Computed values

Within r2SCAN+rVV10, the etch step *AsH + HF(g) → F (on 1 Ga) + *AsH-H (HF splitting its H-F bond; once the site has reacted with 1 HF) on clean In0.5Ga0.5As(110) surface (periodic slab with a lateral area of 1.46 nm²) (remark: the alloy is an ordered stand-in) is found to have a length of the new arsenic–hydrogen bond in the reaction product of 1.50 Å.